Computed values

Ba3Mg3Sb2AsH3 [R3] / MACE-MPA-0 (machine-learned potential) / lowest optical-branch frequency at the BZ center (negative for an imaginary mode): 64.43 1/cm
ordered Sr₀.₅Ca₀.₅N₂ [C2], [010] axis strained uniaxially by +1% / MACE-MPA-0 (machine-learned potential) / lowest optical-branch frequency at the BZ center (negative for an imaginary mode): 61.82 1/cm